DFT results

Mo8Al [C2/m]
functional: PBEsol
remark: doubtful: it relaxed to a cell whose proportions differ from the given one's by over 8%
density of electronic states g(E) within roughly 0.2 eV on either side of the Fermi level: 0.560 states/eV per atom

Sn4Te5S [C2/m]
functional: r2SCAN
density of electronic states g(E) within roughly 0.2 eV on either side of the Fermi level: 0.213 states/eV per atom

orthorhombic Pd2Cu7Sn3 [Imm2], at the lattice parameters of Ni2Cu7Sn3
functional: r2SCAN
mean NN distance: 2.611 Å
mean distance between the palladium site and the 12 closest atoms: 2.698 Å

Ta2VSiC4 [P3m1]
functional: MS-B86bl
density of electronic states g(E) within roughly 0.2 eV on either side of the Fermi level: 0.506 states/eV per atom

triclinic ZnGa2SSe3 [P1]
functional: mBJ
m_e*: 0.25 m₀

monoclinic Y3ScBi4O12 [Pm]
functional: rev-vdW-DF2
m_e*: 0.96 m₀

orthorhombic Co2Ni2Cu3 [Imm2], external pressure of 8 GPa
functional: optB88-vdW
calculated electronic band gap: 0.00 eV

monoclinic LiCe2RuO6 [C2/m]
functional: PBEsol
net spin moment: 0.10 μB per atom